Simulation summary

Q: What does r2SCAN meta-GGA give for orthorhombic F2 H1 Na3 (No. 71) (uniaxial strain ∥ [001]: +1.6%) (remark: without LO-TO splitting)?
A: The ω_max(Γ) is 848 cm⁻¹.

Task: estimate the SCAN+rVV10 result for orthorhombic F4 K3 Rb1 (No. 65) (remark: doubtful: it includes the strain energy of another functional's geometry).
Answer: formation energy per atom -2.96 eV atom⁻¹

Q: What does HISS give for ZnRhF6 (R-3) (+0.8% biaxial strain in the (0001) plane)?
A: The mean atomic volume is 13.1 A^3/atom.

Q: What does rVV10 give for trigonal Nb4 S3 Se5 (No. 156) (uniaxial strain ∥ [1-100]: +2.4%)?
A: The mean atomic volume is 22.2 A^3/atom.

Q: What does rVV10 give for hexagonal titanium ditelluride (TiTe2) (No. 194) (remark: without LO-TO splitting)?
A: The ω_max(Γ) is 255 cm⁻¹.

Q: What does PET-OMat-S (machine-learned potential) give for rhombohedral Cd1 Hg3 Se4 (No. 160) (remark: without LO-TO splitting)?
A: The ω_max(Γ) is 170 cm⁻¹.

Q: What does HISS give for cubic Mg1 O4 Pb3 (No. 215) (remark: without LO-TO splitting)?
A: The ω_max(Γ) is 467 cm⁻¹.

Task: estimate the WC result for tetragonal indium arsenate (InAsO4) (No. 88).
Answer: computed smallest direct gap 1.014 eV